First-principles data

[r2SCAN] Si2BP (space group I-42d), (001) surface (remark: may be polar): surface energy = 1.82 J/m2